Calculated properties

1. Y₃ZrN₄ (Cmmm, orthorhombic): r2SCAN+rVV10 volumetric mass density 6.25 g/cm^3, energy above the convex hull of competing phases 6 meV atom⁻¹, cohesive energy 6.82 eV per atom, Fermi-level density of states 0.15 per eV per atom
2. Zr19N20 (I4/m): DFT-r2SCAN volumetric mass density 6.98 g/cm^3, energy above the convex hull of competing phases 8 meV atom⁻¹, cohesive energy 7.15 eV per atom, Fermi-level density of states 0.31 per eV per atom
3. NdAsO3 (Pnma): DFT-r2SCAN volumetric mass density 5.79 g/cm^3, energy above the convex hull of competing phases 113 meV atom⁻¹
4. ZnAl₂GeAs₄ (I4̄2m, tetragonal): r2SCAN+rVV10 volumetric mass density 4.53 g/cm^3, energy above the convex hull of competing phases 9 meV atom⁻¹, cohesive energy 3.59 eV per atom
5. RuBe₅ (F4̄3m, cubic): DFT-r2SCAN volumetric mass density 4.63 g/cm^3, energy above the convex hull of competing phases 93 meV atom⁻¹, cohesive energy 4.43 eV per atom, Fermi-level density of states 0.52 per eV per atom
6. K₂BeSiS₄ (C2, monoclinic): DFT-r2SCAN volumetric mass density 2.07 g/cm^3, energy above the convex hull of competing phases 11 meV atom⁻¹, cohesive energy 4.02 eV per atom
7. Sc5Pd4Pt5ZnSn4 (R3m): DFT-r2SCAN volumetric mass density 10.62 g/cm^3, energy above the convex hull of competing phases 33 meV atom⁻¹, cohesive energy 5.13 eV per atom, Fermi-level density of states 0.47 per eV per atom
8. Pd₅Cd (Cmmm, orthorhombic): DFT-r2SCAN volumetric mass density 11.49 g/cm^3, energy above the convex hull of competing phases -2 meV atom⁻¹, cohesive energy 3.80 eV per atom, Fermi-level density of states 1.04 per eV per atom
9. TlGaF₄ (I4/mcm, tetragonal): DFT-r2SCAN volumetric mass density 6.59 g/cm^3, energy above the convex hull of competing phases 9 meV atom⁻¹, cohesive energy 4.03 eV per atom
10. YNiPt₂ (P6₃/mmc, hexagonal): DFT-r2SCAN volumetric mass density 12.32 g/cm^3, energy above the convex hull of competing phases 142 meV atom⁻¹, cohesive energy 5.80 eV per atom, Fermi-level density of states 0.61 per eV per atom
11. NaNi₂O₄ (P2₁/m, monoclinic): r2SCAN+U volumetric mass density 4.43 g/cm^3, energy above the convex hull of competing phases 10 meV atom⁻¹
12. Tl₃₁In(P₂O₇)₈ (P3, trigonal): DFT-r2SCAN volumetric mass density 7.44 g/cm^3, energy above the convex hull of competing phases 18 meV atom⁻¹, cohesive energy 4.48 eV per atom
13. Zr₇Pb₂C₆ (P3̄m1, trigonal): DFT-r2SCAN volumetric mass density 7.84 g/cm^3, energy above the convex hull of competing phases 45 meV atom⁻¹, cohesive energy 6.93 eV per atom, Fermi-level density of states 0.23 per eV per atom
14. W2TeSe3 (R3m): r2SCAN+rVV10 volumetric mass density 9.19 g/cm^3, energy above the convex hull of competing phases 21 meV atom⁻¹, cohesive energy 5.04 eV per atom
15. NaZr₂Nb₂Ge₂O (P4/nmm, tetragonal): DFT-r2SCAN volumetric mass density 6.40 g/cm^3, cohesive energy 5.61 eV per atom, Fermi-level density of states 0.359 per eV per atom
16. NiAs-type magnesium selenide: DFT-r2SCAN volumetric mass density 4.17 g/cm^3, energy above the convex hull of competing phases 22 meV atom⁻¹ [measured: MgSe (phase not stated): density 4.21 g/cm³]